Computed values

formula & space group & theory & remark & energy of mixing from AlN and InN in the Fm-3m structure [meV/atom] \\
\hline
Al3InN4 & Pm-3m & DFT-r2SCAN & - & 289.3 \\
ordered Al$_{0.25}$In$_{0.75}$N & Pm$\bar{3}$m & PET-MAD-S 1.6 (machine-learned potential) & doubtful: the cell and its end members may not have kept one structure & 194.4 \\
ordered Al$_{0.5}$In$_{0.5}$N & P4/mmm & DFT-PBEsol & doubtful: it includes the strain energy of another functional's geometry & 281.8 \\